Calculated properties

| Crystal | Symmetry | System | Functional | Remark | Result |
|---|---|---|---|---|---|
| tetragonal Li₂PtF₆ | P4₂/mnm | +1% biaxial strain in the (001) plane | DFT (PBE) | doubtful | hole conductivity effective mass (directional harmonic mean) 7.725 m_0 |
| tetragonal Ruddlesden-Popper Sr₃Hf₂O₇ | - | +1.6% biaxial strain in the (001) plane, other dimensions held | DFT (PBE) | - | hole conductivity effective mass (directional harmonic mean) 1.471 m_0; strain energy 7.633 meV/atom; average in-plane normal stress (+ tensile, − compressive) 4.850 GPa |
| monoclinic ZnN₂H₄Te | P2₁ | - | DFT (r2SCAN) | doubtful | hole conductivity effective mass (directional harmonic mean) 0.439 m_0 |
| beta-Si₃N₄ | - | +1.5% uniaxial strain along [0001] | DFT (PBEsol) | - | hole conductivity effective mass (directional harmonic mean) 0.980 m_0; strain energy 3.424 meV/atom; tension-positive uniaxial stress 7.082 GPa |
| rhombohedral NiSnO₃ | R3̄ | - | DFT (PBE) | doubtful | hole conductivity effective mass (directional harmonic mean) 6.628 m_0 |
| tetragonal Ga₂Al₃Sb₅ | I4̄m2 | at 6 GPa | DFT (PBE) | - | hole conductivity effective mass (directional harmonic mean) 0.165 m_0 |
| orthorhombic MgZnSSe | Pmm2 | - | PBEsol+SOC | - | hole conductivity effective mass (directional harmonic mean) 0.412 m_0 |
| HfGeO4 | Cmmm | +1% biaxial strain in the (001) plane | DFT (PBE) | - | hole conductivity effective mass (directional harmonic mean) 1.720 m_0 |
| trigonal GeBiSb₃Te₇ | P3m1 | - | GLLB-SC | - | hole conductivity effective mass (directional harmonic mean) 0.053 m_0 |
| hexagonal HfSiC₂ | P6₃mc | -0.8% biaxial strain in the (0001) plane | mBJ | doubtful | hole conductivity effective mass (directional harmonic mean) 1.189 m_0 |
| rhombohedral ScAlO₃ | R3̄c | - | DFT (PBEsol) | - | hole conductivity effective mass (directional harmonic mean) 0.908 m_0 |
| orthorhombic Pb₄SSeTe₂ | Pmm2 | +1.6% biaxial strain in the (010) plane, other dimensions held | DFT (r2SCAN) | - | hole conductivity effective mass (directional harmonic mean) 0.139 m_0 |
| tetragonal YScInN₃ | I4mm | +1% biaxial strain in the (100) plane | GLLB-SC | - | hole conductivity effective mass (directional harmonic mean) 0.474 m_0 |
| Cs3Cl2Br | Immm | -3.6% uniaxial strain along [100] | DFT (PBEsol) | doubtful | hole conductivity effective mass (directional harmonic mean) 1.571 m_0 |
| TaNbO5 | Pm | +2% biaxial strain in the (001) plane | DFT (r2SCAN) | doubtful | hole conductivity effective mass (directional harmonic mean) 2.217 m_0 |
| trigonal Ba₃CdTa₂O₉ | P3̄m1 | +1.5% biaxial strain in the (0001) plane | DFT (PBE) | - | hole conductivity effective mass (directional harmonic mean) 1.436 m_0; strain energy 4.692 meV/atom; average in-plane normal stress (+ tensile, − compressive) 3.463 GPa |